According to DFT-r2SCAN, Co1 Ir1 (I41/amd) has a density of states at the Fermi level of 0.95 per eV per atom.

At the DFT-r2SCAN level, Ba1 Gd1 O3 (R-3c) shows a density of states at the Fermi level of 0.28 per eV per atom.

At the DFT-r2SCAN level, Zn3Ga (I4/mmm) shows a density of states at the Fermi level of 0.28 per eV per atom.

At the DFT-r2SCAN level, Au1 Pd2 Rh1 Sc4 (R-3m) shows a density of states at the Fermi level of 0.59 per eV per atom.

According to DFT-r2SCAN, La3AuAl3 (C2/m) has a density of states at the Fermi level of 0.69 per eV per atom.

According to DFT-r2SCAN, Ga3 In4 Sn1 (Pc) has a density of states at the Fermi level of 0.42 per eV per atom.

At the r2SCAN+rVV10 level, As2 Bi1 La6 Sb3 (C2/m) shows a density of states at the Fermi level of 0.068 per eV per atom.

At the r2SCAN+rVV10 level, Ca1 Ga1 Sb1 (Cmcm) shows a density of states at the Fermi level of 0.083 per eV per atom.

At the DFT-r2SCAN level, Ta2Nb5Mo (I4/mmm) shows a density of states at the Fermi level of 1.21 per eV per atom.

According to DFT-r2SCAN, Ag1 La2 Pd1 (P21/m) has a density of states at the Fermi level of 0.92 per eV per atom.

At the DFT-r2SCAN level, B1 La2 Pt6 Si1 (I4mm) shows a density of states at the Fermi level of 0.45 per eV per atom.

According to DFT-r2SCAN, Mo1 Ni5 Ti6 (Immm) has a density of states at the Fermi level of 1.11 per eV per atom.

At the DFT-r2SCAN level, Ge4 Mn1 Pd3 Sr2 (P-4m2) shows a density of states at the Fermi level of 0.41 per eV per atom.

At the DFT-r2SCAN level, Au2 Ge4 Hf1 Zr1 (P4mm) shows a density of states at the Fermi level of 0.38 per eV per atom.

At the DFT-r2SCAN level, Ba1 Mg4 Sn8 (I4/mmm) shows a density of states at the Fermi level of 0.49 per eV per atom.

At the DFT-r2SCAN level, Ba3 O5 Pt1 (P4/mbm) shows a density of states at the Fermi level of 0.74 per eV per atom.

At the DFT-r2SCAN level, Ga2 Ir4 Mg1 Ni1 (P4/mmm) shows a density of states at the Fermi level of 0.32 per eV per atom.

At the DFT-r2SCAN level, Cu1 Ni1 Rh1 Sr1 (R3m) shows a density of states at the Fermi level of 0.59 per eV per atom.

According to DFT-r2SCAN, HfZr12Bi3 (Pmmm) has a density of states at the Fermi level of 1.21 per eV per atom.

According to DFT-r2SCAN, Co1 Sc2 Si2 (C2/m) has a density of states at the Fermi level of 0.54 per eV per atom.

At the DFT-r2SCAN level, In1 Nb1 Rh2 (P4/mmm) shows a density of states at the Fermi level of 0.58 per eV per atom.

At the DFT-r2SCAN level, Ge3 Y5 (I4/mcm) shows a density of states at the Fermi level of 0.66 per eV per atom.

At the DFT-r2SCAN level, Al3 Sn2 Y3 Zn1 (P-62m) shows a density of states at the Fermi level of 0.41 per eV per atom.

According to DFT-r2SCAN, Mg1 Ni9 Zr2 (P4/mmm) has a density of states at the Fermi level of 0.39 per eV per atom.